Compound	Space group	System	Method	Result
Cd2GePbAs4	Fmm2	-	DFT (PBEsol)	electronic DOS in a window of about ±0.4 eV centered on the Fermi energy 0.233 states/eV per atom
TiTaC2	P4mm	-	optB88-vdW	electronic DOS in a window of about ±0.4 eV centered on the Fermi energy 0.296 states/eV per atom
YCo3Cu2	P6/mmm	-	BEEF-vdW	electronic DOS in a window of about ±0.4 eV centered on the Fermi energy 0.853 states/eV per atom; DOS spin polarization near EF -51.60 %; largest atomic spin magnetic moment 1.415 μ_B
hexagonal Sc₃Pd₂Ga₄	P-6	-	MS-PBEl	electronic DOS in a window of about ±0.4 eV centered on the Fermi energy 0.369 states/eV per atom
tetragonal Sc₃RuPt₂	P4/mmm	neutral Ru-on-Pt antisite (Ru_Pt), 24-atom host supercell	DFT (PBEsol)	electronic DOS in a window of about ±0.4 eV centered on the Fermi energy 0.394 states/eV per atom
orthorhombic AuAg₁₄Zn	Amm2	neutral Au-on-Ag antisite (Au_Ag) (site 6 of 7), 32-atom host supercell	DFT (PBEsol)	electronic DOS in a window of about ±0.4 eV centered on the Fermi energy 0.256 states/eV per atom
monoclinic Hf₆N₅	C2/m	-	optB86b-vdW	electronic DOS in a window of about ±0.4 eV centered on the Fermi energy 0.352 states/eV per atom
A15 V3Sn	Pm-3n	Ti substituting for Sn, 25% Ti	SCAN	electronic DOS in a window of about ±0.4 eV centered on the Fermi energy 1.160 states/eV per atom
cubic Pt₇In	Fm-3m	-	OFR2	electronic DOS in a window of about ±0.4 eV centered on the Fermi energy 1.024 states/eV per atom
cubic SrLaAuIn	F-43m	neutral La-on-In antisite (La_In), 32-atom host supercell	HISS	electronic DOS in a window of about ±0.4 eV centered on the Fermi energy 0.516 states/eV per atom
orthorhombic LaZnSi	Cmcm	-	rev-vdW-DF2	electronic DOS in a window of about ±0.4 eV centered on the Fermi energy 0.613 states/eV per atom
orthorhombic AgCu₂GaS₄	Pmn2₁	neutral Ag-on-Ga antisite (Ag_Ga), 32-atom host supercell	DFT (r2SCAN)	electronic DOS in a window of about ±0.4 eV centered on the Fermi energy 0.666 states/eV per atom
orthorhombic NiSi	Pmmn	Ga atom occupying a Si lattice site (Ga_Si), substituted fraction x = 1/16	r2SCAN+SOC	electronic DOS in a window of about ±0.4 eV centered on the Fermi energy 0.235 states/eV per atom
A15 V₃Ge	-	neutral Ge vacancy (Vac_Ge), 32-atom host supercell	DFT (r2SCAN)	electronic DOS in a window of about ±0.4 eV centered on the Fermi energy 1.237 states/eV per atom
tetragonal ScPt₂Ag	I4/mmm	neutral Sc vacancy (V_Sc), 32-atom host supercell	DFT (PBEsol)	electronic DOS in a window of about ±0.4 eV centered on the Fermi energy 0.381 states/eV per atom
Sc5Ti3As8	Cm	-	DFT (PBEsol)	electronic DOS in a window of about ±0.4 eV centered on the Fermi energy 0.445 states/eV per atom; enthalpy of mixing ΔH_mix from the P63/mmc end members ScAs and TiAs 32.76 meV atom⁻¹